Calculated properties

PBEsol+U predicts that triclinic LiNiSO$_{4}$F (P-1) has a largest single-site spin moment (m$_{max}$) of 1.783 Bohr magnetons.
vdW-DF2 predicts that a freestanding sheet of monoclinic TaWS$_{3}$Se (Pm) (1L) (remark: doubtful) has a workfunction of 5.9 eV.
N12-SX predicts that the (100) surface of triclinic Sc$_{3}$AuO$_{6}$ (P-1) (d$_{slab}$ = 6.4 Å) has an electron affinity of 2.6 eV.
r²SCAN+SOC predicts that the (010) surface of orthorhombic Sc$_{5}$As$_{4}$Se (Immm) (d$_{slab}$ = 8.1 Å) has a DOS within ~0.2 eV of E$_{F}$ of 0.267 states/eV per atom.
hybrid DFT (HSE06) gives the (11-20) surface of ScPdSi (P-6m2) (6.3 Å film) (remark: doubtful: the cells may differ in a second way, such as a distortion that only some of them made, so their differences needn't come from the stated change) a DOS within ~0.2 eV of E$_{F}$ of 0.421 states/eV per atom.
DFT (r2SCAN) predicts that the (110) surface of cubic VWMoRu (F-43m) (d$_{slab}$ = 10.8 Å) has a mean nearest-neighbour (NN) spacing of 2.583 angstrom, a vertical distance between the film's topmost and bottommost nuclei of 8.646 angstrom and a minimum nearest-neighbour distance of 2.502 angstrom.
OFR2 predicts that the (11-20) surface of trigonal Pd$_{2}$CuAl$_{3}$ (P-3m1) (d$_{slab}$ = 8.5 Å) has a workfunction of 4.7 eV.
r²SCAN+D3(BJ) predicts that a neutral Cd vacancy (site 3 of 3) in MgCd3S3Se (P3m1) (32-atom cell) (remark: doubtful) has a total spin magnetic moment of the cell of 0.111 Bohr magnetons and a largest single-site spin moment (m$_{max}$) of 0.042 Bohr magnetons.